With r²SCAN+D3(BJ)+SOC, we obtain for the point defect Pd(Ir)× in intermetallic IrPt₄Pd₃ (C2/m, No. 12) (32-atom simulation cell, with respect to the elemental phases) (remark: doubtful: it includes the strain energy of another functional's geometry) a formation energy of -0.45 eV.
Calculations on a (10-10) slab of tantalum rhenium silicide TaReSi (P-62m, No. 189) (17.8 Å thick film) with r²SCAN yield a work function of 4.59 eV.